Computed values

α-quartz germania (P3_121, #152), Hf-vacancy pair (Hf_Ge–V_Ge), charge -1, spin 1/2, about C1 symmetry
functional: DD-PBE0 on HSE06 geometries
net spin on all the Ge atoms: 0.00 electrons
net spin on all the Hf atoms: 0.00 electrons
net spin on all the O atoms: 1.00 electrons